indium arsenide (F-43m, No. 216), slip by 1/2[1-10] on the (111) plane, shuffle set, 3% compressive strain normal to the slip plane, including work against the constant normal stress by LDA on r2SCAN geometries (remark: not checked against measurements) => unstable stacking fault energy γ_usf with in-plane relaxation also allowed 620 mJ/m²
silicon (Fd-3m, No. 227), slip by 1/6[11-2] on the (111) plane, glide set, εxx = εyy = +2% with z along the slip-plane normal by PBEsol on r2SCAN geometries (remark: not checked against measurements) => unstable SFE with out-of-plane relaxation only 1659 mJ/m², γ-surface energy at the full slip vector, atoms relaxed only perpendicular to the slip plane 59.9 mJ/m²